ordered PtS1.5Se0.5 in P3m1, neutral Se-on-S antisite (SeS) (site 3 of 6), 36-atom host supercell / HSE06+D3(BJ) / theoretical widest gap near the Fermi level 0.750 eV / theoretical gap between filled and empty levels 0.750 eV
Ga3Al3PSb5 in Pmm2, neutral Al monovacancy (VAl) (site 3 of 3), 24-atom simulation cell, with respect to the elemental phases / WC (remark: doubtful: it includes the strain energy of another functional's geometry) / defect formation energy 2.2 eV
ordered In0.375Ga0.25Al0.375P in Pm, neutral O at an interstitial site (O_i), 32-atom simulation cell, with respect to the elemental phases / BEEF-vdW (remark: doubtful: it includes the strain energy of another functional's geometry) / defect formation energy -1.9 eV
Sn2PtSe6 in R-3, atomically thin sheet, 2-layer slab / HSE06 / theoretical smallest direct gap 1.967 eV / hole mass (harmonic mean over directions) 1.445 m_e
PtPd4Ag2Au2 in Immm / SCAN+rVV10 (remark: doubtful: it includes the strain energy of another functional's geometry) / energy of mixing from PtPd4Ag4 and PtPd4Au4 in the I4/mmm structure -15.59 meV/atom
VSnO4 in I41md, (100) surface, 9.8 Å film / HSE03 (remark: doubtful: it includes the strain energy of another functional's geometry) / surface energy 0.8 J/m2
ordered Mg0.5Zn0.5Sc2Se4 in F-43m / PET-MAD-S 1.6 (machine-learned potential) / shear modulus (Hill average) 27.59 GPa / Young's modulus (Hill average) 72.06 GPa / highest zone-centre vibration of the computed cell 300.3 cm⁻¹ / energy of mixing from MgSc2Se4 and ZnSc2Se4 in the Fd-3m structure 2.568 meV/atom / Poisson's ratio (Hill average) 0.306 / longitudinal speed of sound in a polycrystal 4.741 km/s
CoNiB2 in Pmc21 / rev-vdW-DF2 (remark: doubtful: it includes the strain energy of another functional's geometry) / energy of formation -0.3 eV/atom